{"formula": "diamond-cubic germanium", "sg": "#227", "case": "point defect Co_Ge, at the measured lattice, charge 0, spin 1/2, about C3v symmetry, nucleus: Ge with 1 Co at 2.35 Å and 3 Ge at 2.45 Å, 2.35 Å from the atom with the most spin", "xc": "hybrid DFT (HSE06)", "remark": "may be spin-contaminated; the isotropic part lacks core polarization", "isotropic ⁷³Ge hyperfine coupling a [MHz]": -33.6, "axial ⁷³Ge hyperfine coupling b (A∥ = a + 2b) [MHz]": 0.33}